[r2SCAN meta-GGA] Hf2N2Se in P6_3/mmc, +1.6% biaxial strain in the (0001) plane, other dimensions held: theoretical minimum direct band gap = 2.089 eV
[HSE06 hybrid DFT] TiSn2O6 in P-31m: theoretical minimum direct band gap = 4.179 eV